Task: estimate the r2SCAN result for Os₂Nd Laves phase.
Answer: occupation n_5d per Nd atom 2.3, E_F-referenced center of mass of the occupied Nd 5d partial DOS -2.69 eV, occupation n_5d per Os atom 6.9 and E_F-referenced center of mass of the occupied Os 5d partial DOS -2.77 eV

Q: What does r2SCAN give for hexagonal Al₃ZnLa₃Ge₂ in P-62m, hexagonal?
A: The electric field gradient V_zz at La is 7.72 ×10²¹ V/m², the La quadrupolar asymmetry parameter η_Q is 0.06, the La quadrupolar coupling magnitude is 38.4 MHz, the highest NQR transition frequency for La is 8.23 MHz, the electric field gradient V_zz at Zn is -1.67 ×10²¹ V/m² and the Zn quadrupolar asymmetry parameter η_Q is 0.00.

Task: estimate the r2SCAN+rVV10 result for rhombohedral SrCs₆I₈ in R-3, rhombohedral.
Answer: E_f -1.81 eV atom⁻¹

Task: estimate the r2SCAN+rVV10 result for tetragonal AgLi₂RbBr₄ in I-42m, tetragonal.
Answer: average volume per atom 28.4 Å^3/atom

Task: estimate the r2SCAN result for Pd7InBi2 in I4/mmm.
Answer: real part of the dielectric function at 633 nm -10 and dielectric loss factor ε″ at 633 nm wavelength 21

Task: estimate the r2SCAN result for Mg2Rh3As in R-3m.
Answer: unscreened Drude plasma energy 3.80 eV, lowest principal unscreened plasma frequency 2.89 eV, energy of the lowest plasmon mode 15.19 eV, LSPR quality factor −ε′/ε″ (λ = 633 nm) 0.21, absorptance averaged over the solar spectrum in the opaque limit 38 % and visible light transmittance of a 10 nm film 20 %

Task: estimate the r2SCAN+U result for rhombohedral NiLiK₂Cl₆ in R-3m, rhombohedral.
Answer: unscreened plasma frequency 1.06 eV, RMS Fermi velocity 2.09 ×10⁵ m/s, interconnect figure of merit ρλ 96.5 ×10⁻¹⁶ Ω m², plasma frequency along the direction where it is lowest 0.06 eV, largest principal value of ω_p 1.29 eV and electrical resistivity times electron mean free path (ρ·λ) for transport along the best axis 64.4 ×10⁻¹⁶ Ω m²

Q: What does r2SCAN give for Mg2Nb2O7 in P-1?
A: The electron effective mass is 5.60 m_e.

Q: What does HSE06 give for triclinic AgSiF₆ in P-1, triclinic?
A: The computed min. direct gap is 2.99 eV.

Task: estimate the r2SCAN result for rhombohedral AlPt₆Ba₂Si in R-3m, rhombohedral.
Answer: unscreened plasma frequency 3.28 eV, RMS Fermi velocity 3.68 ×10⁵ m/s, interconnect figure of merit ρλ 23.1 ×10⁻¹⁶ Ω m², plasma frequency along the direction where it is lowest 1.64 eV, largest principal value of ω_p 3.84 eV and electrical resistivity times electron mean free path (ρ·λ) for transport along the best axis 17.6 ×10⁻¹⁶ Ω m²

Task: estimate the r2SCAN+rVV10 result for orthorhombic Ta₂Bi₂SrO₉ in Cmc2₁, orthorhombic.
Answer: average volume of strontium atoms by Bader partitioning 14.8 Å³, average volume of bismuth atoms by Bader partitioning 25.2 Å³, average volume of tantalum atoms by Bader partitioning 9.0 Å³ and average volume of oxygen atoms by Bader partitioning 15.6 Å³

Task: estimate the r2SCAN result for orthorhombic CdRb₂Cl₃F in Immm, orthorhombic.
Answer: band gap E_g neglecting spin-orbit coupling (r2SCAN) 4.20 eV